a free-standing (112) film of 8 cation layers cut from tetragonal (P42/nmc) HfO2, indexed on a 3.6 × 3.6 × 5.2 Å cell, with 3 × (O replaced by 2 F) on each face per 36 Å² cell
functional: LDA on r2SCAN+rVV10 geometries
remark: not checked against measurements; the film left that phase as it relaxed, and what it became depends on the search
slab excess energy over the bulk crystal and isolated HF and H2O at 0 K, divided by the combined area of both faces: -1.169 J/m2
formation energy relative to bulk monoclinic P21/c and gas-phase HF and H2O at 0 K: -217.0 meV per cation
reaction energy relative to the bare film per O replaced by 2 F, consuming HF and releasing H2O (negative if favorable): -2.331 eV
vacuum-level difference ΔE_vac between the two sides (absolute value): 0.01 eV